Computed values

With r²SCAN, we obtain for an In atom (bonded to 5 O at 2.10 to 2.14 Å) in InGaZnO4 in a low-density amorphous state at 5.24 g/cm³ (pristine, quenched model 7) (remark: such values missed their lab check, which had only other elements; a learned potential made the glass) a ¹¹⁵In NMR quadrupolar coupling parameter C_Q of 177 MHz and a quadrupolar asymmetry of 0.61.